First-principles data

When interstitial H near the interface of pseudomorphic Al0.5Ga0.5N on GaN(0001) (5.1 Å into the GaN from interface 2, the N face, (000-1), of GaN against Al0.5Ga0.5N, bonded to 1 N at charge +1, bonded to 3 Ga at charge -1) is calculated with HSE06 (remark: one site in one model; one charge is only metastable; its depth differs with its charge; this method missed its lab check; includes rebonding), the trap energy E_T − E_v in GaN band-edge reference, vertical transition 0 → +1 is 0.02 eV, the E_rel (q: 0 → +1, after the vertical transition) is 3.82 eV and the ΔQ (+1/0) is 7.4 amu^½ Å.